Calculated properties

We ran DFT (r2SCAN) on HfCo4Zn (F-43m) and found that its mean Hf Bader volume is 13.1 Å3, its mean Co Bader volume is 12.7 Å3 and its mean Zn Bader volume is 13.0 Å3.
We ran DFT (r2SCAN) on LaPtAg (Pnma) and found that its mean La Bader volume is 21.3 Å3, its mean Pt Bader volume is 26.2 Å3 and its mean Ag Bader volume is 20.6 Å3.
We ran DFT (r2SCAN) on anti-K2NiF4-type Ca4As2O and found that its mean Ca Bader volume is 14.0 Å3, its mean As Bader volume is 43.6 Å3 and its mean O Bader volume is 15.1 Å3.
We ran DFT (r2SCAN) on Y3HfFe8 (R3m) and found that its mean Y Bader volume is 14.8 Å3, its mean Hf Bader volume is 16.3 Å3 and its mean Fe Bader volume is 16.4 Å3.
We ran DFT (r2SCAN) on B1 RbF and found that its mean Rb Bader volume is 26.4 Å3 and its mean F Bader volume is 18.3 Å3.
When Zr3CN2 (P-3m1) is calculated with DFT (r2SCAN), the mean Zr Bader volume is 11.5 Å3, the mean C Bader volume is 14.1 Å3 and the mean N Bader volume is 13.0 Å3.
We ran DFT (r2SCAN) on MnPd8Bi2 (Immm) and found that its mean Mn Bader volume is 11.1 Å3, its mean Pd Bader volume is 17.2 Å3 and its mean Bi Bader volume is 20.7 Å3.
We ran r2SCAN+rVV10 on AlSnS2 (P3m1) and found that its mean Al Bader volume is 4.4 Å3, its mean Sn Bader volume is 27.6 Å3 and its mean S Bader volume is 25.4 Å3.
When K2ZrTeS2 (Cmcm) is calculated with r2SCAN+rVV10, the mean K Bader volume is 22.7 Å3, the mean Zr Bader volume is 14.4 Å3, the mean Te Bader volume is 56.9 Å3 and the mean S Bader volume is 33.5 Å3.
We ran DFT (r2SCAN) on Sr2In5Al3 (P-4m2) and found that its mean Sr Bader volume is 21.6 Å3, its mean In Bader volume is 30.8 Å3 and its mean Al Bader volume is 22.1 Å3.
We ran DFT (r2SCAN) on TiV3Ga2 (C2/m) and found that its mean Ti Bader volume is 11.7 Å3, its mean V Bader volume is 13.1 Å3 and its mean Ga Bader volume is 18.1 Å3.
When In2PaBr4Cl2 (C2/m) is calculated with r2SCAN+rVV10, the mean In Bader volume is 33.2 Å3, the mean Pa Bader volume is 20.0 Å3, the mean Br Bader volume is 37.1 Å3 and the mean Cl Bader volume is 31.2 Å3.
When Ba2BiO4 (I4/mmm) is calculated with DFT (r2SCAN), the mean Ba Bader volume is 25.2 Å3, the mean Bi Bader volume is 14.1 Å3 and the mean O Bader volume is 16.0 Å3.
When Co3Ru (I4/mmm) is calculated with DFT (r2SCAN), the mean Co Bader volume is 10.8 Å3 and the mean Ru Bader volume is 15.1 Å3.
When SrCu3Ga (Imma) is calculated with DFT (r2SCAN), the mean Sr Bader volume is 20.0 Å3, the mean Cu Bader volume is 17.8 Å3 and the mean Ga Bader volume is 21.3 Å3.
We ran DFT (r2SCAN) on Mg2HfZr (P4mm) and found that its mean Mg Bader volume is 17.2 Å3, its mean Hf Bader volume is 31.6 Å3 and its mean Zr Bader volume is 25.0 Å3.